r2SCAN + SOC run on monoclinic Ba2SrIn2As4 (C2/m, #12), electron transport (remark: The undoped crystal's own electrons and holes change the coefficient by 10 μV/K or more up to 10¹⁸ per cm³ at 600 K and up to 10¹⁹ at 900 K, and the second set's often at heavier doping and lower temperature too. Those values hang on the gap, and on giving electrons and holes the same relaxation time. r2SCAN usually makes a gap too narrow. HSE06 gives these bands a gap of 0.73 eV) finished: thermoelectric power (TEP) at 900 K with doping of 1e+18 per cubic centimetre = -166 uV/K, thermoelectric power (TEP) at 900 K with doping of 1e+19 per cubic centimetre = -296 uV/K, thermoelectric power (TEP) at 900 K with doping of 1e+20 per cubic centimetre = -217 uV/K, thermoelectric power (TEP) at 900 K with doping of 1e+21 per cubic centimetre = -49 uV/K